Crystal, Space group, System, Functional, Remark, Ionization potential [eV]
TiVO4, P21/m, "(010) surface, 3.7 Å film", PBEsol, -, 4.8
ReSeTe, -, "S substituting for Se (site 1 of 2) in a sheet, 1 in 12", PBEsol, doubtful, 4.8
AuBa₂P (110), "Fm3̄m, #225", 16.5 Å slab, PBEsol, -, 2.9
ordered Mg₀.₂₅Zn₀.₇₅S (010), "Cm, #8", 5.8 Å slab, HSE06, -, 6.9
Cs₂F₆Pb (112̄0), "P3̄m1, #164", 12.8 Å slab, PBEsol, -, 8.1
Cu2HfSe3, C2/m, "(110) surface, 3.7 Å film", PBEsol, -, 5.4
ClFeO₄W, "P4/nmm, #129", "2D sheet, layer count 2", HSE06, not the ground state, 9.2
Pb4CdS5, Immm, "(001) surface, 10.3 Å film", r²SCAN, -, 4.4
Se₂TeY₂ (100), "Immm, #71", 8.4 Å slab, HSE06, -, 5.0
trigonal Cl₆InNa₃ (0001), "P3̄1c, #163", 6.2 Å slab, r2SCAN+D4, -, 7.1
AsIn₅P₂Sb₂ (100), "Imm2, #44", 6.5 Å slab, SG4, -, 4.8
NaLiZnSe2, C2/m, "(110) surface, 3.8 Å film", HISS, -, 6.1
AsClNbO₅Rb (100), "P4/nmm, #129", 13.4 Å slab, r2SCAN+D3(BJ)-ATM, -, 7.8
Cl₃V, "P3̄1m, #162", "2D sheet, layer count 2", HSE06+D3, -, 7.8
AsCdPSr₂ (100), "Cmc2₁, #36", 8.7 Å slab, r2SCAN+D4, -, 3.7
GaIn₂PSb₂ (112̄0), "P3m1, #156", 8.7 Å slab, r2SCAN+rVV10, -, 5.0
alpha-NaS₂Sb (001), -, 14.2 Å slab, PBEsol+D3, -, 4.6
Hg₂S₃Zn (010), "Cmc2₁, #36", 7.0 Å slab, r²SCAN, -, 5.9
BaP₂SrZn (110), "Cmc2₁, #36", 8.2 Å slab, PBEsol, -, 2.9
Cd₂P₄SiSn (100), "I4̄, #82", 14.4 Å slab, HSE06, -, 5.3
GePb₄Te₅ (112̄0), "R3̄m, #166", 8.9 Å slab, optB88-vdW, -, 4.8
Mg₂Pb₃S₃Se₂ (112̄0), "R3m, #160", 6.0 Å slab, AM05, -, 4.4
GaAl2N3, P31m, "(10-10) surface, 4.7 Å film", EV93, -, 4.9
KBiSe2, R3m, "(11-20) surface, 4.2 Å film", PBEsol, -, 4.6